Computed values

When an isolated neutral B–I atom pair (lowest state found, impact parameter b = 0, vs. Ecm) is calculated with scalar-relativistic CCSD(T) (remark: not checked against measurements), the apsis of the collision at 1 eV is 1.577 angstrom, the apsis of the collision at 3 eV is 1.511 angstrom, the apsis of the collision at 10 eV is 1.363 angstrom, the apsis of the collision at 30 eV is 1.158 angstrom, the apsis of the collision at 100 eV is 0.874 angstrom and the apsis of the collision at 300 eV is 0.631 angstrom.

We ran r2SCAN+rVV10 on the band of the Hf-N stretch of N bonded to two C and Hf (mixed with the rock of CH3 bonded to C; 2 modes per cell) at the reacting site after the step O-H* + O-Hf(NEtMe)3* → (O)2Hf(NEtMe)2* + HNEtMe (earlier: Hf(NEtMe)4 binds at O-H and loses NEtMe as HNEtMe) on amorphous SiO2 surface model (OH coverage = 4.1 nm⁻²) (lateral cell size 1.5 nm²) (remark: such values missed their lab check in r2SCAN+rVV10; one small patch, and a learned potential made the glass; the product may have lower forms) and found that its harmonic vibrational frequency of the band's lowest mode is 577 cm-1, its harmonic frequency ω of the band's highest-frequency mode is 587 cm-1, its harmonic frequency (E ⊥ surface) is 577 cm-1 and its band position (harmonic, electric vector parallel to the surface) is 585 cm-1.

We ran r2SCAN on Ge-doped antipolar o-ZrO2 (Pbca) with Ge on 6.25% of cation sites and 1.56% of O sites vacant without charge compensation (0 GPa, Zr30Ge2O63 quasirandom supercell, single configuration) (remark: not checked against measurements) and found that its total energy difference with respect to the polar Pca2_1 polymorph is 0.8 meV per formula unit.

We ran r2SCAN-D4//ωB97X-D3(BJ) on OH⁻ formation via Mg atom loss upon electron attachment to gas-phase Mg(OH) (remark: not checked against measurements) and found that its thermochemical threshold at 0 K is 1.63 eV.

When the reaction EtOH → OEt* + H* (by O-H scission; EtOH = ethanol) on bare copper(111) (lateral cell area 0.88 nm², under 10 Pa of gas) is calculated with transition-state theory on rev-vdW-DF2//r2SCAN+rVV10 (remark: this method missed its lab check on sticking probabilities), the Arrhenius activation energy for reaction from the adsorbed state (250 °C) is 0.99 eV, the log10 of the forward rate constant from the adsorbed state (s⁻¹) at 250 °C is 3.4, the log10 kr (reverse reaction, kr in s⁻¹) at 250 °C is 3.3 and the log10 of the probability of reaction per gas-surface collision at 250 °C is -9.0.

When SiHCl3 adsorbate on a clean RuAl(110) substrate (coverage 1.00 × 10¹⁴ cm⁻², molecular state) is calculated with r2SCAN+rVV10 (remark: this method missed its lab check; at best metastable, as a reacted form is lower in r2SCAN+rVV10), the E_slab+ads − E_slab − E_ads,free is -0.90 eV.

We ran r2SCAN on the (11-21) twin boundary in WC-type MoP and found that its distance from the center of the largest interstitial hole to the nearest nucleus is 2.04 angstrom.

When near-interfacial V_O in an amorphous Al2O3/SiO2 bilayer, both layers amorphous (a-SiO2 side, 3.0 Å from interface 2, site with 2 Si nearest neighbors, Fermi level at the valence band maximum of a-Al2O3, O2 molecule reference) is calculated with HSE06 (remark: one site in one model; not checked against measurements), the formation energy, charge state +1 is 3.28 eV and the formation energy, charge state 0 is 5.45 eV.